DFT results

[DFT-r2SCAN] intermetallic BaCu3Zn2 (P6/mmm): unscreened plasma energy of free electrons = 5.88 eV, least unscreened plasma energy over polarisations = 4.65 eV, lowest plasmon = 9.67 eV, plasmonic quality −ε1/ε2 at 633 nm = 1.5, sunlight absorbed by an opaque piece = 29 %, daylight through a 10 nm film = 46 %
[DFT-r2SCAN] intermetallic Ni4RhPt7 (P-1): formation energy = -0.08 eV/atom
[DFT-r2SCAN] PaNp2S6 (protactinium neptunium sulfide) (Immm): states at Fermi level with spin-orbit coupling = 0.50 per eV per atom
[r2SCAN+rVV10] Rb4La3USe8 (rubidium lanthanum uranium selenide) (R-3m): sizes of spin moments (with spin-orbit coupling, U) = 2.53 μB
[DFT-r2SCAN] Y2Ni3Ge2 (yttrium nickel germanide) (C2/m): mean Bader basin volume (Y) = 15.2 Å³, mean Bader basin volume (Ni) = 15.6 Å³, mean Bader basin volume (Ge) = 19.4 Å³
[r2SCAN+rVV10] CH3NH3AsO2·H2O (P21): gap slope with pressure = 21.0 meV/GPa, calculated gap slope with log volume = -0.45 eV, calculated least direct gap slope with log volume = -0.29 eV, hydrostatic bulk modulus = 21.7 GPa
[DFT-r2SCAN] intermetallic Y6AgIn (I4/mmm): magnetic moment = 0.00 μB/atom
[r2SCAN+rVV10] NHS7 (Pnma): field gradient Vzz (N) = -10.4 ×10²¹ V/m², field gradient's asymmetry (N) = 0.43, quadrupole coupling size (N) = 5.14 MHz, highest NQR line (N) = 4.41 MHz, field gradient Vzz (H) = 3.37 ×10²¹ V/m², field gradient's asymmetry (H) = 0.17